Calculated properties

Within HSEsol, Zn₄Pd₃Rh in P4/mmm, no. 123 is found to have a D(E) averaged from about 0.2 eV below to about 0.2 eV above EF of 0.161 states/eV per atom.